HISS gives HgS [P42/mnm] a calculated band gap of 0.96 eV. When HgS (trigonal) is measured, the band gap is 2.0 eV (approximate value).